Computed values

amorphous InGaZnO4 of low density (5.53 g/cm³), O atom (bonded to 1 In and 3 Ga at 1.87 to 2.31 Å), defect-free, quenched sample 7 | HSE06 on r2SCAN geometries (remark: such values missed their lab check; a learned potential made the glass) | oxygen-17 quadrupolar coupling C_Q 4.02 MHz